We ran RPA+rSE@PBEsol//r2SCAN+rVV10 on MeNH2 adsorbed on hydroxylated α-Al2O3(0001), with 15.3 bridging OH per nm² (molecularly adsorbed at 0.73 per nm²) (remark: not checked against measurements) and found that its E_ads (negative for stable adsorption) is -0.53 eV.